{"compound": "Ag4 Ba1 Te3", "space_group": "Cmcm, No. 63", "method": "r2SCAN+rVV10", "density [g/cm³]": 7.14, "energy above competing phases [meV/atom]": 29, "cohesive energy [eV/atom]": 3.38}